DFT results

Within r2SCAN+rVV10, the etch step (*Si)2(*SiH)SiF + HF(g) + H2O(g) → (*Si)2SiF2 + *SiH2 + H2O(g) (HF breaking the Si-Si dimer bond, with H2O as the proton's relay; biaxially strained by -2%) on Si(100)-(2×1), with one H on each dimer atom (1.14 nm² cell) is found to have a change in the cell's outward dipole (at the transition state, from the surface before the step) of 0.44 e Å, a Hirshfeld charge of the reacting F atom (at the transition state) of -0.16 e, a Hirshfeld charge of the reacting O atom (at the transition state) of -0.08 e and a change in the cell's outward dipole (after the step, with any gaseous product gone, from the surface before the step) of -0.02 e Å. gaseous SeMe(iPr) (name: isopropyl(methyl)selenium) was studied in ωB97M-V//ωB97X-D3(BJ), where its Se 4p share of the orbital emptied by vertical ionization equals 92 %, its H 1s share of the orbital emptied by vertical ionization equals 6 % and its root-mean-square radius of the orbital emptied by vertical ionization equals 1.6 Å. Within LAK on r2SCAN geometries, an O atom (bonded to 3 In and 1 Zn; 3.91 Å from the defect) at an O vacancy (charge +2; the missing O was bonded to 2 In and 1 Ga; nearest metals In at 2.1 Å, In at 2.5 Å, Ga at 2.6 Å, Ga at 3.2 Å and Zn at 3.6 Å) in a-InGaZnO$_4$ at a low density of 5.53 g/cm³ (remark: such values missed their lab check; a learned potential made the glass; includes a lasting rearrangement of the glass) is found to have a quadrupole coupling C_Q of ¹⁷O of 2.04 MHz. H interstitial near SiO$_2$ on both polar faces of GaN (in GaN, 5.0 Å from the Ga-face GaN(0001)/SiO$_2$ interface (no. 1), bonded to 1 N for q = +1 and 3 Ga for q = -1) was studied in HISS (remark: one site in one model; the same calculation in HSE06 missed its lab check), where its effective correlation energy U (charge 0) equals -1.96 eV. Within DFT-PBEsol, anatase TiO$_2$ with 1 Ti replaced by Be plus 1 Be interstitial per 16 f.u. (most stable of the configurations tested, unstressed, P1 space group, axes in the ideal anatase setting with a ≤ b) (remark: not checked against measurements; the cell is polar, so this may be a frozen ferroelectric's response; includes local shifts around the defects) is found to have an ionic polarization from formal charges of 12.3 μC/cm². SiCl3OC(CH3)(CHC(CH3)(O)) adsorbed on Si-terminated NiSi2(111) was studied in optB88-vdW//rev-vdW-DF2 (remark: the same calculation in rev-vdW-DF2 missed its lab check; a lower, chelated state may have been missed), where its adsorption energy (negative if bound) equals -1.83 eV and its formation energy (against CH4(g), H2O(g), SiH4(g), HCl(g) and H2(g)) equals 0.45 eV. oxygen vacancy with incorporated chlorine near the interface of amorphous SiO$_2$ on amorphous InGaZnO$_4$, model 2 (d$_{int}$ = 1.3 Å (in a-InGaZnO$_4$, from interface #2)) was studied in DFT-HSE06 (remark: one site in one model; shallow levels aren't counted), where its stable charge across the gap of amorphous InGaZnO4 equals 1 e. a short-circuited VN(111)/HfO$_2$(111)/VN(111) capacitor with a ferroelectric Pca2_1 film and N-terminated electrodes (6-cation-layer film, NaCl-type VN coherently strained to it, single domain, atomically abrupt interfaces, cubic fluorite as the polarization reference) was studied in r2SCAN+rVV10 (remark: the same calculation in HSE06 missed its lab check; the electrode is strained by up to 7.3%; an electrode reconstructed; sensitive to the k-mesh; sensitive to spin), where its electron barrier (interface that the polarization points away from) equals 1.63 eV, its electron barrier (interface that the polarization points toward) equals 1.83 eV, its hole barrier (interface that the polarization points away from) equals 3.34 eV and its hole barrier (interface that the polarization points toward) equals 3.13 eV.